- α-quartz SiO$_{2}$, complex formed by carbon replacing oxygen and the potassium interstitial, net magnetization 2 μB (q = +1), 1 μB (q = 0), metastable geometry for q = +1: DFT (r2SCAN) (remark: one vibration describes it poorly; from an extrapolated curve; such values missed their lab check) Huang–Rhys S of the final charge state +1 after a vertical transition at the geometry of charge state 0 56